Computed values

Crystal  Symmetry  Functional  Energy loss at the strongest EEL peak by time-dependent density functional theory [eV]
MoReB2  Amm2  time-dependent LDA  27.7
Rb2WCl6  I4/mmm, No. 139  time-dependent LDA  23.0